At the r²SCAN level, NbCo (Pnma) shows a formation enthalpy of 0.04 eV/atom.
At the LDA level, ordered Cd0.5Hg0.25Mg0.25Te (No. 8) shows a V/N of 33.2 Å³ per atom.